hybrid DFT (HSE06) predicts that a (10-10) film of Sr6RhSb2 (about 8 Å thick (on the ordered crystal's own axes)) has a calculated electronic band gap of 0.0 eV. DFT (PBEsol) predicts that the (0001) face of rhombohedral Pd3AuBi2Sb6 (R-3) (d_slab = 11.1 Å) has a surface energy σ of 0.9 J m⁻². hybrid DFT (HSE06) gives As_O (2-fold site) in trigonal Ba5V5O14 (P-3m1) (1 of 14 replaced) a net spin magnetic moment per cell of 6 Bohr magnetons and a largest local spin magnetic moment μ_spin of 2.319 Bohr magnetons. DFT (PBEsol) gives orthorhombic AgSbSe (Pnma) a lowest ω_opt(Γ) (< 0 if imaginary) of 16.54 cm^-1. HISS predicts that a 2D sheet of monoclinic vanadyl trifluoride (VOF3) (P2_1/c) (1L) has an ionization potential of 12.1 eV. r2SCANh gives neutral Vac_Al (site 5 of 6) in rhombohedral GaAl6As6Sb (R3m) (42-atom supercell) a calculated widest gap in the density of states around E_F of 0.407 eV, a calculated ε(lowest unoccupied) − ε(highest occupied) of 0.000 eV, a net spin magnetic moment per cell of 1 Bohr magnetons and a largest local spin magnetic moment μ_spin of 0.330 Bohr magnetons. DFT (PBEsol) gives neutral Al_Cu (site 2 of 8) in trigonal RuCu8Al3 (P3m1) (supercell size: 36 atoms, reference: pure elements) an energy of formation of -0.5 eV. hybrid DFT (HSE06) predicts that a neutral Cu-on-Hf antisite in InCuHfSe3 (Cmcm) (36-atom cell) (remark: doubtful) has a net spin magnetic moment per cell of 0.494 Bohr magnetons and a largest local spin magnetic moment μ_spin of 0.048 Bohr magnetons.